Simulation summary

Q: What does r²SCAN give for Au8Al [I4/mmm]?
A: The mean atomic volume is 17 A^3/atom.

Task: estimate the r²SCAN result for Sc₃ZrNi₂ [Pmc2₁].
Answer: mean atomic volume 19 A^3/atom

Task: estimate the r²SCAN result for Ag₅O₂(PO₄)₂ [P1̄].
Answer: mean atomic volume 14 A^3/atom

Task: estimate the r²SCAN result for NaRhF₅ [C2/c].
Answer: mean atomic volume 14 A^3/atom

Task: estimate the r²SCAN result for Cm₂CF₂ [P3̄m1].
Answer: mean atomic volume 16 A^3/atom

Q: What does r²SCAN give for NASICON-type MgTi₄(PO₄)₆?
A: The mean atomic volume is 12 A^3/atom.

Q: What does r2SCAN+rVV10 give for SrBiSb [P21/m]?
A: The mean atomic volume is 33 A^3/atom.

Q: What does r²SCAN give for AuGeSiP₃ [Cm]?
A: The mean atomic volume is 20 A^3/atom.

Q: What does r²SCAN give for BaSeO₃ [Pnma]?
A: The mean atomic volume is 18 A^3/atom.

Task: estimate the r²SCAN result for Sc6GeP2Se3 [C2/m].
Answer: mean atomic volume 20 A^3/atom

Task: estimate the r²SCAN result for NbNi₂Zn [Fm3̄m].
Answer: mean atomic volume 13 A^3/atom

Q: What does r²SCAN give for Mg12In5Ga2 [C2/m]?
A: The mean atomic volume is 22 A^3/atom.

Q: What does r2SCAN+rVV10 give for C₂₂H₁₈Cu₄I₄N₄S₂ [P1̄]?
A: The mean atomic volume is 13 A^3/atom.

Q: What does r2SCAN+U give for Mg30FeCrO32 [Pmmm]?
A: The mean atomic volume is 9 A^3/atom.

Q: What does r²SCAN give for FeRu5Ga6 [Immm]?
A: The mean atomic volume is 14 A^3/atom.

Q: What does r²SCAN give for TiCrAl [Amm2]?
A: The mean atomic volume is 16 A^3/atom.